Computed values

Compound	System	Theory	Remark	Initial-state contribution to the O 1s binding energy shift from the average over O atoms in the defect-free film [eV]	Defect-induced initial-state shift in the O 1s binding energy of the same atom [eV]
amorphous InGaZnO4 with a low mass density of 5.24 g cm⁻³	O atom (bonded to 2 In and 2 Zn; 3.72 Å from the defect) at interstitial H (charge +1; as a hydroxyl; nearest metals Ga at 2.4 Å, Zn at 2.5 Å, In at 2.9 Å, Zn at 2.9 Å and Zn at 3.0 Å)	DFT (r2SCAN)	not checked against measurements; a learned potential made the glass; includes a lasting rearrangement of the glass; without the cell's charged background, about 0.2 eV higher per unit of positive charge; with the core hole its sign may differ	0.42	0.15